Simulation summary

compound & system & functional & remark & log10 of the uptake rate ratio of Co(0001) to SiOCH at 250 °C & log10 of the uptake rate ratio of Co(0001) to SiOCH at 350 °C \\
\hline
bare Co(0001) surface versus a methylated amorphous SiO$_{2}$ surface used to model SiOCH, with 2.8 Si-CH$_{3}$ and 1.4 OH per nm² & initial uptake of bis(ethylcyclopentadienyl)ruthenium after the inhibitor (dimethylamino)trimethylsilane (100 Pa; a layer with a one-molecule gap in each cell wherever it stays, which leaves SiOCH with none), precursor pressure of 10 Pa & transition-state theory on r²SCAN+rVV10 (no better than guessing on published processes) & this method missed its lab check on sticking probabilities; first steps on ideal surfaces, not a film's selectivity; one patch of a glass that a learned potential made; the slab may have a lower form; this approach missed its lab check on selectivity; uptake on Co(0001) is rough; uptake on SiOCH may be too high & 16.1 & 11.8 \\